First-principles data

When SiPH6I (space group Pmn21) is calculated with r2SCAN+D4, the calculated Eg is 4.48 eV. We ran r2SCAN+D4 on (PSBr3)2(Br2) (space group P-1) and found that its calculated Eg is 2.10 eV.